At the DFT (PBEsol) level, Ga at the Sn position in Si11Sn (P-4m2) (1 out of 4) shows a computed E_LUMO − E_HOMO of 0.000 eV. According to DFT (PBEsol), substitutional Bi in gray As (R-3m) (1 out of 32) has a computed E_LUMO − E_HOMO of 0.000 eV. According to DFT (PBEsol), B substituting for Si (site 2 of 9) in GeSi3 (Cm) (5.56% B) has a computed E_LUMO − E_HOMO of 0.000 eV. According to PBE0, a neutral Al-on-P antisite defect (site 2 of 2) in ordered AlP0.4As0.6 (R3m) (calculated in a cell of 70 atoms) has a computed E_LUMO − E_HOMO of 1.269 eV, a net spin magnetic moment per cell of 2 μ_B and a maximum spin magnetic moment on a single atom of 0.164 μ_B.